GGA-PBE predicts that ordered Al<sub>0.5</sub>In<sub>0.5</sub>GaO<sub>3</sub> in P-3m1 ((10-10) biaxial strain, ε = -0.75%) has a theoretical minimum vertical band gap of 2.122 eV.